- Si<sub>2</sub>Cl<sub>6</sub>* scission to SiCl<sub>2</sub>SiCl<sub>3</sub>* + Cl* on Si-terminated CoSi<sub>2</sub> (111) precovered by 3.4 C5H5 (Cp) nm⁻², periodic surface cell of 1.49 square nanometres: optB88-vdW//rev-vdW-DF2 (remark: the same calculation in rev-vdW-DF2 missed its lab check on clean surfaces' barriers; the surface itself rearranges; the search may have missed a lower arrangement of the layer; the barrier may be too low, as DFT didn't follow the whole path) activation barrier relative to the adsorbed reactant 1.27 eV, transition-state energy relative to the gas-phase reactant 0.49 eV
- clean (0001) surface of cobalt, surface Co atom (bonded to 9 Co, and to Si of the adsorbate; level with the adsorbate-free surface's top heavy atom; one of 2 alike) beside the adsorbed product of the step SiH2Cl* → SiH2* + Cl* (earlier: SiH2Cl2 dissociates at its bond to Cl), adsorbed at a surface density of 1.19 × 10¹⁴ per cm²: RPBE ΔSCF on r²SCAN+rVV10 geometries (remark: its lab check passed, but had no case like this; its calibration, in a metal, may not carry over; the product may have lower forms; about the mean of a spin-split line) Co 2p3/2 BE (vs. E<sub>F</sub>, one-point calibration to experiment) 778.21 eV
- PH<sub>3</sub> adsorbate on a clean GaP(110) substrate, associative (non-dissociative) adsorption at 0.80 nm⁻²: r²SCAN+rVV10 (remark: this method missed its lab check) adsorption energy, negative when adsorption is favourable -0.88 eV
- GaN(0001) with 75 % F coverage relative to top-layer Ga, ligand transfer F* + SiCl4 → Cl* + SiFCl3, which hands Cl to a top Ga atom (originally bonded to 3 N and 3 F), in-plane supercell area: 1.40 nm2: transition-state theory on ωB97M-V//r²SCAN+rVV10 (remark: r2SCAN+rVV10 missed its lab check on barriers; a higher saddle may lie on the way; a lower path may exist; other bonds change too; the polar slab has an unscreened field) log10 of the unimolecular rate constant in s⁻¹ at 150 °C, adsorbed state to transition state 9.8, log10 of the unimolecular rate constant in s⁻¹ at 250 °C, adsorbed state to transition state 10.2, log10 of the unimolecular rate constant in s⁻¹ at 350 °C, adsorbed state to transition state 10.4
- an As vacancy with added 2 F near the interface of Al2O3 on Ga-terminated GaAs(001), 1.7 Å into the GaAs from interface 1, the upper cation-terminated (001) face of GaAs against Al2O3: r2SCAN meta-GGA (remark: one site in one model; the defect moves or rebonds away from this site; includes a wider rearrangement of the stack; a lower state of another sort isn't counted; not checked against measurements) passivation energy ΔE<sub>pass</sub> w.r.t. molecular F<sub>2</sub> at E<sub>F</sub> − E<sub>VBM</sub> = E<sub>g</sub>/2 in GaAs (< 0 if exothermic) -8.35 eV, passivation reaction energy (negative if exothermic) from 2 HF, releasing H2 (Fermi level at mid-gap of GaAs) -2.71 eV
- (100)-oriented Si<sub>0.5</sub>Ge<sub>0.5</sub> with a bare surface (tilted dimers, p(2×2) superstructure), Si atom (bonded to H and 3 C) of intact adsorbed SiHMe3, adsorbed at a surface density of 0.82 × 10¹⁴ per cm²: HSE06 ΔSCF on r²SCAN+rVV10 geometries (remark: not checked against measurements; one random arrangement of the alloy; less sure, as electrons probably drifted into a level that the hole pulls down) core-level Si 2p3/2 binding-energy shift (relative to Si bonded to H and 3 C in gaseous SiHMe3) -0.08 eV
- molybdenum [Im-3m, No. 229], randomly placed Cl atoms on Mo sites, 6.0 for every 100 atomic sites of the perfect crystal: DFT (PBEsol) shortest Cl–Cl distance 2.68 Å, shortest Cl–Mo distance 2.30 Å, shortest Mo–Mo distance 2.54 Å
- β-ZrF<sub>4</sub>(100) with one ZrF<sub>4</sub> adunit, reaction Zr* + F* + SiH4(g) → ZrH* + SiH3F(g) at the added Zr atom (originally bonded to 6 F), in-plane supercell area: 1.54 nm2: rev-vdW-DF2//r²SCAN+rVV10 (remark: not checked against measurements) energy of reaction for ligand uptake 1.04 eV